{"formula": "Fm-3m TiC(100) on R-3m La2GeI2(0001)", "xc": "r²SCAN+rVV10", "remark": "this method failed a lab check: work of separation", "interface separation energy [J/m²]": 0.290}
{"formula": "Rh₂P(111) [Fm-3m]/Cu(111) [Fm-3m] stack, coincidence cell 2", "xc": "r²SCAN+rVV10", "interface separation energy [J/m²]": 2.70, "shortest interfacial contact distance [Å]": 2.41, "contact potential across the interface [eV]": -0.243}
{"formula": "CaO(100) [Fm-3m]/Sr₃SiO(001) [Pnma] stack", "xc": "r²SCAN+rVV10", "interface separation energy [J/m²]": 0.482, "shortest interfacial contact distance [Å]": 2.54, "interface dipole barrier [eV]": -0.679}
{"formula": "CaPdF₆(01-12) [R-3]/SiGe(110) [F-43m] stack", "xc": "r²SCAN+rVV10", "interface separation energy [J/m²]": 3.44, "shortest interfacial contact distance [Å]": 1.59, "interface dipole barrier [eV]": 1.49}
{"formula": "In(101) [I4/mmm]/VB₂(10-11) [P6/mmm] stack", "xc": "r²SCAN+rVV10", "interface separation energy [J/m²]": 1.56, "shortest interfacial contact distance [Å]": 2.42, "contact potential across the interface [eV]": -0.790}
{"formula": "I41/amd Sn(100) on Fd-3m LaMg2(110)", "xc": "r²SCAN+rVV10", "interface separation energy [J/m²]": 2.12, "shortest interfacial contact distance [Å]": 2.93, "contact potential across the interface [eV]": 0.819}
{"formula": "CoSi₂(111) [Fm-3m]/LuNbO₄(110) [C2/c] stack, coincidence cell 3", "xc": "r²SCAN+rVV10", "remark": "this method failed a lab check: work of separation", "interface separation energy [J/m²]": 1.15}
{"formula": "AuSn(0001) [P6₃/mmc]/CuAl(001) [C2/m] stack", "xc": "r²SCAN+rVV10", "interface separation energy [J/m²]": 2.08, "shortest interfacial contact distance [Å]": 2.51, "contact potential across the interface [eV]": -0.378}
{"formula": "Sb₂Te(0001) [P-3m1]/MgSe(100) [Fm-3m] stack", "xc": "r²SCAN+rVV10", "remark": "this method failed a lab check: work of separation", "interface separation energy [J/m²]": 0.379}
{"formula": "BeO(10-10) [P6₃mc]/MgPdF₆(11-20) [R-3] stack, coincidence cell 3", "xc": "r²SCAN+rVV10", "interface separation energy [J/m²]": 0.480, "shortest interfacial contact distance [Å]": 1.67, "interface dipole barrier [eV]": -0.763}
{"formula": "YF₃(010) [Pnma]/Li₂AgSb(100) [F-43m] stack, coincidence cell 2", "xc": "r²SCAN+rVV10", "interface separation energy [J/m²]": 0.443, "shortest interfacial contact distance [Å]": 1.78, "interface dipole barrier [eV]": -0.387}
{"formula": "GaBO₃(10-11) [R-3c]/Al₂O₃(01-12) [R-3c] stack", "xc": "r²SCAN+rVV10", "interface separation energy [J/m²]": 1.43, "shortest interfacial contact distance [Å]": 1.85, "interface dipole barrier [eV]": 0.629}